Relaxed structures from a DFT study of the aqueous cleavage of the Ge-Si bond of GeH(OH)2-SiH3 (a cluster model of SiGe) by water (helped by H3PO4); 3 further explicit waters

They can include metastable forms and fragments. Learned potentials proposed many of the starting structures.

The reactants' complex (1 Ge, 17 H, 10 O, 1 P and 1 Si atoms, singlet), relaxed in B3LYP-D4 in a continuum of water:
30
pbc="F F F"
O 0.966 -1.684 0.311
Ge 2.441 -0.645 0.028
O 1.77 0.931 -0.613
Si 3.428 -0.334 2.187
O -1.852 1.996 -1.927
O 0.058 1.803 1.212
P -1.157 0.974 1.524
O -0.748 -0.513 1.916
O -2.256 0.964 0.488
O -1.861 1.486 2.875
O 0.165 0.58 -2.557
O -0.622 -1.808 -1.94
O -2.957 -1.324 -0.755
H 0.469 -1.855 -0.525
H 3.229 -1.215 -1.159
H 0.859 0.753 -1.805
H 3.986 -1.629 2.648
H 2.373 0.133 3.116
H 4.505 0.678 2.074
H -1.244 1.608 3.617
H -1.639 2.94 -1.857
H 1.151 1.329 0.068
H -0.098 -0.963 1.287
H -0.685 -2.507 -2.608
H -0.152 -0.376 -2.407
H -0.646 1.19 -2.343
H -1.532 -1.709 -1.532
H -2.022 1.686 -0.992
H -2.732 -0.505 -0.239
H -3.194 -1.987 -0.09

The products' complex (1 Ge, 17 H, 10 O, 1 P and 1 Si atoms, singlet), relaxed in B3LYP-D4 in a continuum of water:
30
pbc="F F F"
O -0.788 0.876 2.604
Ge -1.936 1.851 1.607
O -0.897 3.238 1.11
Si -1.874 -3.047 1.408
O -2.327 0.814 0.23
O -0.059 -0.13 -0.874
P 1.108 -0.573 -0.046
O 0.723 -0.893 1.44
O 2.262 0.492 -0.059
O 1.77 -1.912 -0.489
O 1.521 2.951 -0.098
O 2.222 -2.103 -3.003
O 0.203 -0.389 -3.587
H -0.331 1.393 3.288
H -3.197 2.284 2.339
H -1.401 4.01 0.804
H -0.666 -3.758 1.89
H -3.026 -3.986 1.435
H -1.666 -2.58 0.019
H -1.511 0.446 -0.202
H -2.171 -1.897 2.294
H 0.054 -0.208 -2.627
H 0.15 -0.198 1.901
H 1.96 1.472 -0.062
H 0.644 3.068 0.35
H 2.14 3.511 0.397
H 3.085 -1.74 -3.259
H 1.547 -1.463 -3.354
H 1.995 -1.992 -1.49
H 0.467 0.463 -3.967

An intermediate (1 Ge, 17 H, 10 O, 1 P and 1 Si atoms, singlet), relaxed in B3LYP-D4 in a continuum of water:
30
pbc="F F F"
O 0.844 0.415 2.345
Ge 0.441 -1.129 1.066
O 0.105 -2.822 -0.308
Si -1.922 -1.189 1.426
O -2.399 0.24 -2.23
O 1.161 -0.26 -0.369
P 0.834 1.151 -1.016
O 0.845 0.85 -2.597
O 1.928 2.118 -0.666
O -0.587 1.55 -0.698
O 3.109 1.565 1.689
O -0.776 2.44 1.85
O -1.015 -2.086 -2.577
H 0.227 1.208 2.25
H 1.538 -1.982 1.69
H -0.3 -2.552 -1.193
H -2.588 -1.405 0.124
H -2.158 -2.345 2.325
H -2.376 0.064 2.064
H -3.194 0.071 -1.702
H -0.334 -1.866 -3.231
H -0.322 3.294 1.926
H 1.731 0.68 -2.958
H 0.926 -3.295 -0.518
H 2.769 1.796 0.782
H 3.849 0.956 1.541
H -0.781 2.231 0.88
H -1.796 0.752 -1.631
H -1.529 -1.244 -2.454
H 1.769 0.793 2.189

The reactants' complex (1 Ge, 17 H, 10 O, 1 P and 1 Si atoms, singlet), relaxed in B3LYP-D4 in a continuum of water:
30
pbc="F F F"
O 1.598 -0.906 0.007
Ge 1.972 0.781 -0.581
O 0.433 1.733 -0.346
Si 2.612 0.752 -2.893
O -1.207 1.43 -2.451
O -0.962 1.19 1.728
P -1.289 -0.329 1.964
O 0.077 -1.101 2.053
O -2.243 -0.903 0.974
O -1.895 -0.399 3.404
O -0.464 0.598 5.335
O -1.925 -1.086 -1.682
O 0.466 -2.372 -1.94
H 1.207 -1.486 -0.705
H 2.912 1.339 0.494
H -0.183 1.669 -1.128
H 3.845 -0.062 -3.023
H 2.871 2.147 -3.323
H 1.515 0.159 -3.691
H -1.325 -0.01 4.148
H -1.981 2.014 -2.418
H -0.403 1.409 0.892
H 0.688 -1.029 1.228
H -2.07 -1.026 -0.699
H 0.42 0.196 5.355
H -0.3 1.543 5.184
H -2.729 -1.486 -2.047
H -1.553 0.528 -2.237
H 0.361 -3.305 -1.7
H -0.447 -1.989 -1.9

An intermediate (1 Ge, 17 H, 10 O, 1 P and 1 Si atoms, singlet), relaxed in B3LYP-D4 in a continuum of water:
30
pbc="F F F"
O -2.411 -1.255 -0.88
Ge -2.282 -0.495 0.745
O -0.55 -0.745 1.064
Si 0.234 0.505 3.992
O -2.43 1.295 0.571
O -0.406 -1.291 -2.563
P 0.682 -0.199 -2.249
O 1.232 -0.478 -0.803
O 0.184 1.197 -2.435
O 1.862 -0.49 -3.219
O -0.409 2.593 -0.396
O 1.502 1.923 1.156
O 3.03 -2.781 -3.066
H -3.313 -1.282 -1.239
H -3.273 -1.057 1.753
H -0.23 -0.288 1.918
H -1.085 0.207 4.689
H 1.142 -0.364 4.847
H 0.527 1.846 4.648
H -1.21 -1.278 -1.952
H -3.34 1.632 0.522
H 2.416 -3.51 -3.252
H 0.532 -0.576 -0.071
H 0.355 2.374 0.268
H -0.177 2.067 -1.25
H -1.241 2.15 -0.022
H 1.091 1.424 1.915
H 1.918 1.228 0.616
H 2.307 -1.407 -3.149
H 3.343 -2.946 -2.161
